First-principles data

## Ru2AlSn (space group P4/mmm)
PET-OMAD-S (machine-learned potential) results
polycrystalline transverse sound velocity: 3.175 km/s
Debye temperature (elastic): 430.2 K

## LaY3Se6 (space group Fdd2, orthorhombic)
PET-OMAD-S (machine-learned potential) results
polycrystalline transverse sound velocity: 1.917 km/s
Debye temperature (elastic): 206.5 K